crystal; space group; theory; remark; mixing energy relative to In2PAs and Al2PAs in the Cm structure [meV/atom]
Al3InP2As2; P1; RPBE; doubtful: it includes the strain energy of another functional's geometry; 13.29